First-principles data

[r²SCAN] ordered Ga0.75Al0.25P (P-43m), magnesium in an interstitial position, alloy with ordered site occupancies: nearest-neighbour distance d_NN of Mg (neighbour: P), charge 0 = 2.37 Å